Cu2 Mo1 [Fd-3m], on the lattice of MoNi2 by PBEsol → N(E) within ~0.2 eV of EF 0.785 states/eV per atom, free-carrier plasma energy averaged over all directions 4.420 eV
Hf2 N2 Ti1 [R-3m], on the lattice of Hf2ZrN2 by PBEsol → N(E) within ~0.2 eV of EF 0.538 states/eV per atom, free-carrier plasma energy averaged over all directions 2.274 eV, ωp (basal plane) 2.063 eV, ωp ∥ c 2.647 eV, (ρλ)_avg over directions 25.71 10⁻¹⁶ Ω m², basal-plane ρλ 29.49 10⁻¹⁶ Ω m²
Al5 As3 N2 [R3m], on the lattice of Ga5N2As3 by r2SCAN → N(E) within ~0.2 eV of EF 0.056 states/eV per atom
Ga2AlBSb4 [P3m1], -1% biaxial strain in the (0001) plane by r2SCAN → N(E) within ~0.2 eV of EF 0.029 states/eV per atom, strain energy 2.312 meV/atom, average in-plane stress (tensile positive) -1.430 GPa
Cu1 In1 Ni2 [P4/mmm] by LDA (VWN) → N(E) within ~0.2 eV of EF 0.345 states/eV per atom, Fermi velocity averaged over the Fermi surface 4.370 10⁵ m/s
La2GaSi2 [Immm] by HSE03+SOC → N(E) within ~0.2 eV of EF 0.550 states/eV per atom
Ag1 Sn2 Y1 [P4/mmm] by LDA → N(E) within ~0.2 eV of EF 0.424 states/eV per atom
Bi3 Sb1 Tl4 [P-43m], on the lattice of In4SbBi3 by LDA → N(E) within ~0.2 eV of EF 0.147 states/eV per atom
WNbS4 [P-6m2] by r2SCAN+D3(BJ) → N(E) within ~0.2 eV of EF 0.444 states/eV per atom
In1 Sn1 [C2/m] by TM → N(E) within ~0.2 eV of EF 0.459 states/eV per atom, Fermi velocity averaged over the Fermi surface 13.56 10⁵ m/s
C2 Ge1 Pb5 [R3m] by optPBE-vdW → N(E) within ~0.2 eV of EF 0.346 states/eV per atom
Au2 Mo1 Ta1 [Cmmm], on the lattice of TaMoIr2 by r2SCAN+SOC → N(E) within ~0.2 eV of EF 0.852 states/eV per atom, Fermi velocity averaged over the Fermi surface 3.741 10⁵ m/s
Ge3 Si1 Ti2 [Amm2] by HSE06 → N(E) within ~0.2 eV of EF 0.644 states/eV per atom
Nb3 W4 [I4/mmm] by r2SCAN → N(E) within ~0.2 eV of EF 0.497 states/eV per atom
Ir6 Ti1 Zr1 [P4/mmm] by PBEsol → N(E) within ~0.2 eV of EF 0.707 states/eV per atom, G_VRH 169.9 GPa, isotropic Young's modulus in the Voigt–Reuss–Hill (VRH) scheme 431.0 GPa, elastic tensor component C11 564.9 GPa, elastic tensor component C12 118.9 GPa, elastic tensor component C13 240.8 GPa
Al1 B1 Nb1 Ti2 [P4/mmm] by r2SCAN+SOC → N(E) within ~0.2 eV of EF 0.562 states/eV per atom